Computed values

## the reaction Hf(NH3)Cl2* → Hf(NH3)Cl* + Cl* on Hf/N-terminated HfN(100)
RPBE//rev-vdW-DF2 results
activation energy from the adsorbed reactant: 0.90 eV